Simulation summary

cubic CoFe (space group Pm-3m) by PBEsol+DMFT => largest persistent d-electron local moment in the paramagnet 2.308 μB, maximum short-time (τ = 0) d-shell moment 2.614 μB
tetragonal GdCo2B2 (space group I4/mmm) by PBEsol+DMFT => largest persistent d-electron local moment in the paramagnet 0.047 μB, maximum short-time (τ = 0) d-shell moment 1.411 μB, quasiparticle mass renormalisation 1.143
HfFe2B2 (space group I4/mmm) by hybrid DFT (HSE06) => largest atomic spin magnetic moment 2.593 μB
(10-10)-oriented hexagonal Sc6FeSe2 surface (space group P-62m), 19.0-Å-thick slab by HISS (remark: doubtful: the cells may differ in a second way, such as a distortion that only some of them made, so their differences needn't come from the stated change) => density of states N(E) averaged over approximately EF ± 0.2 eV 0.545 states/eV per atom
FeCoZn, film, in (110) orientation,, approximately 10 Å thick, with Ir on the outermost Co sites by DFT (r2SCAN) => density of states N(E) averaged over approximately EF ± 0.2 eV 0.484 states/eV per atom, DOS spin polarization near EF -32.53 %, largest atomic spin magnetic moment 3.036 μB
(001)-oriented cubic PtSbAs surface (space group P213), 9.3-Å-thick slab by DFT (r2SCAN) => average distance from each atom to its closest neighbor 2.511 angstrom, geometric slab thickness excluding atomic radii 7.743 angstrom, shortest nearest-neighbor distance 2.441 angstrom
La2PtN2 (space group I4/mmm), As substituting for N, 1 in 10 by r2SCAN+rVV10 => computed occupied-unoccupied gap 0.000 eV
trigonal IrGe4 (space group P3121), Re incorporated on the Ge sublattice (site 2 of 3), 1 in every 24 substituted by DFT (r2SCAN) => energy of substitution 2.30 eV
(010)-oriented monoclinic Bi3PS3 surface (space group P21/m), 4.1-Å-thick slab by DFT (LDA) => electron affinity (EA) 4.29 eV
cubic MgSc3S (space group Pm-3m) by hybrid DFT (HSE06) => E_form -0.79 eV per atom
LaY4Al2, film, in (11-20) orientation,, ~8 Å thick, indexed on the ordered crystal's axes by HSE12 => computed electronic band gap 0.00 eV
MgTiN2 (space group R-3m), (10-10) surface, 3.5 Å film by DFT (PBEsol) => electron affinity (EA) 3.22 eV
ZrSn4S10, P incorporated on the S sublattice (site 2 of 5) in a sheet, 1 in every 20 substituted by SevenNet-l3i5 (machine-learned potential) => energy of substitution 1.46 eV
monoclinic Y4RuIr (space group C2/c), Pd incorporated on the Ir sublattice, 1 in every 4 substituted by PET-MAD-S 1.6 (machine-learned potential) => energy of substitution 0.30 eV
Pd5Au4Bi (space group P4/mmm), (110) surface, 4.7 Å film by DFT (r2SCAN) => WF 4.96 eV
tetragonal Au2CuIn (space group I4/mmm) by DFT (PBEsol) => elastic constant C13 137.0 GPa, elastic constant C33 152.2 GPa, elastic constant C44 41.02 GPa, Hill-averaged Poisson ratio 0.433, speed of sound (longitudinal, polycrystalline) 3.388 km/s, transverse acoustic velocity vT in polycrystalline form 1.168 km/s
stannite Cu2HgSiTe4 (space group I-42m), Bi incorporated on the Hg sublattice, 1 in every 5 substituted by r2SCAN+D3(BJ) => net spin magnetic moment per cell 1 μB, largest atomic spin magnetic moment 0.212 μB
monoclinic W2Mo3S9Se (space group Cm), 2D form, layer count 1 by HISS+SOC => me* 0.33 m0
(100)-oriented tetragonal ErAgTe2 surface (space group P-421m), 3.5-Å-thick slab by DFT (PBEsol) => surface formation energy 0.52 J m⁻²
Co2V2O7 (space group C2/m), (010) surface, 8.5 Å film by hybrid DFT (HSE06) => surface formation energy 0.48 J m⁻²
monoclinic CaMg3Zn8 (space group Cm) by r2SCAN+SOC => density of states N(E) averaged over approximately EF ± 0.4 eV 0.284 states/eV per atom
(110)-oriented tetragonal Mg4YPt5 surface (space group P4/mmm), 9.4-Å-thick slab by hybrid DFT (HSE06) => computed electronic band gap 0.00 eV
rhombohedral Pt2Cu2Al (space group R-3m), neutral Al vacancy defect, 35 atoms per supercell by r2SCAN+rVV10+SOC => density of states N(E) averaged over approximately EF ± 0.4 eV 0.514 states/eV per atom
trigonal MgCd7SSe7 (space group P3m1), Zn incorporated on the Cd sublattice (site 6 of 7), 1 in every 21 substituted by r2SCANh => computed largest Eg near the Fermi energy 1.814 eV, computed occupied-unoccupied gap 1.814 eV